First-principles data

At the HSE06 with spin–orbit coupling level, the MgxZn1−xO (x = 0.125)/ZnO interface, strained to ZnO (0001) shows a conduction-band edge of the second layer above that of the first layer of -0.178 eV, a theoretical energy gap of the first layer of 2.74 eV and a theoretical energy gap of the second layer of 2.47 eV.
At the r2SCAN+rVV10 level, the cubic ZnS(111)A/fluorite CaF2(111) interface, coincidence cell 3 shows an interface separation energy of 0.724 J/m^2, a shortest nearest-neighbour distance across the interface of 2.14 Å and an interface dipole (ID) of 0.792 eV.
According to r2SCAN+rVV10, the antiperovskite Ti3AlN(100)/trigonal BaMg2Bi2(0001) interface (remark: this method failed a lab check: work of separation) has an interface separation energy of 1.41 J/m^2.
At the HSE06 with spin–orbit coupling level, the Si/Si1−xGex (x = 0.3125) interface, strained to Ge (001) shows a conduction-band edge of the second layer above that of the first layer of 0.252 eV, a valence-band edge of the first layer above that of the second layer of -0.152 eV, a theoretical energy gap of the first layer of 0.469 eV and a theoretical energy gap of the second layer of 0.568 eV.
At the r2SCAN+rVV10 level, the orthorhombic LaGaO3(001)/zinc-blende AlSb(110) interface shows an interface separation energy of 1.25 J/m^2, a shortest nearest-neighbour distance across the interface of 1.76 Å and an interface dipole (ID) of -0.691 eV.
At the r²SCAN level, Ba4O3 (R-3m) shows a density of 5.40 g cm⁻³, an energy above the lowest-energy combination of other phases of 57 meV per atom, a cohesive energy E_c of 4.70 eV/atom and a DOS(E_F) of 0.40 per eV per atom.
At the r2SCAN+rVV10 level, Pm-3m HoHg(110) on P-3m1 Ba3MgNb2O9(11-20) (remark: this method failed a lab check: work of separation) shows an interface separation energy of 1.66 J/m^2.
At the r2SCAN+rVV10 level, the fcc Rh(110)/orthorhombic YF3(111) interface shows a shortest nearest-neighbour distance across the interface of 2.19 Å and an interface dipole (ID) of 0.507 eV.
According to r2SCAN+rVV10, the rhombohedral MoB2(01-12)/fcc Cu(110) interface, coincidence cell 4 has an interface separation energy of 3.75 J/m^2, a shortest nearest-neighbour distance across the interface of 2.01 Å and a contact potential V_c of -0.308 eV.
According to r2SCAN+rVV10 with HSE06 band edges, the cubic ZnS(110)/cubic ScN(100) heterojunction has a valence-band edge of the film above that of the substrate of -0.950 eV and a conduction-band edge of the film above that of the substrate of 1.53 eV.
According to r2SCAN+rVV10, the cubic Si(100)/tetragonal PtS(110) interface, coincidence cell 2 has an interface separation energy of 2.17 J/m^2, a shortest nearest-neighbour distance across the interface of 2.23 Å and an interface dipole (ID) of -0.471 eV.
At the r2SCAN+rVV10 with HSE06 band edges level, the Sn(100)/ZrSiO4(100) interface shows a Schottky barrier Φ_n of 1.95 eV.
At the r2SCAN+rVV10 level, the cubic HfN(100)/orthorhombic AuSn4(010) interface shows an interface separation energy of 1.51 J/m^2, a shortest nearest-neighbour distance across the interface of 2.46 Å and a contact potential V_c of -2.15 eV.
At the r2SCAN+rVV10 level, the tetragonal Ti5Si4(100)/trigonal La2O3(0001) interface shows a shortest nearest-neighbour distance across the interface of 1.86 Å and an interface dipole (ID) of 1.14 eV.
According to an estimate of the branch point (r2SCAN+rVV10), chalcopyrite MgSiAs2 has an E_BP − E_VBM of 0.54 eV.
According to r2SCAN+rVV10 with HSE06 band edges, the RuAl(110)/CaF2(110) interface has a Schottky barrier Φ_n of 3.60 eV.